Calculated properties

| Crystal | Symmetry | System | Theory | Result |
|---|---|---|---|---|
| monoclinic Mo5C2 (molybdenum carbide) | C2/c, no. 15 | Ni in an interstitial position | r2SCAN | binding energy of one added Ni atom -2.71 eV; volume that one added Ni atom takes up 12.1 Å³; change of the cell's net moment with one Ni atom added 0.00 μB |
| hexagonal La3AgSnSe7 (lanthanum silver tin selenide) | P63, no. 173 | - | r2SCAN+rVV10 | shear modulus 28 GPa; Young's modulus 71 GPa |